* CuLi8 (I4/mmm): r2SCAN formation energy 0.03 eV per atom
* LaBiGeN2O2 (P3m1): PBEsol (remark: doubtful) formation energy -1.00 eV per atom
* BaMoSe3 (Pm-3m): r2SCAN+rVV10 formation energy -1.03 eV per atom
* YSc2Pd3 (P4/mmm): r2SCAN formation energy -0.92 eV per atom
* Sb2SSe2 (R3m): LDA (remark: doubtful: it includes the strain energy of another functional's geometry) formation energy -0.29 eV per atom
* Fe5Ni6Si (C2/m): MACE-MPA-0 (machine-learned potential) formation energy -0.13 eV per atom
* Zn2SnMg2Se5 (I4mm): PBEsol formation energy -0.71 eV per atom
* Ca7As3O2 (I4/mmm): r2SCAN formation energy -1.89 eV per atom